formula & space group & system & theory & remark & principal ⁸⁹Y hyperfine value (smallest in size) [MHz] & principal ⁸⁹Y hyperfine value (middle in size) [MHz] & principal ⁸⁹Y hyperfine value (largest in size) [MHz] \\
\hline
cubic O$_{3}$Y$_{2}$ & Ia-3, #206 & hafnium–hafnium complex (Hf$_{Y}$–Hf$_{Y}$), charge -1, spin 1/2, on the Y site with 6 O at a mean 2.28 Å and the Y site with 6 O at a mean 2.28 Å, about C1 symmetry, nucleus: Y with 6 O at 2.25 to 2.36 Å, 3.77 Å from the atom with the most spin & HSE06 & hardly checked against measurements for such a metal; the orbital term is left out, and may be large; the isotropic part lacks core polarization & -24.2 & -25.2 & -35.2 \\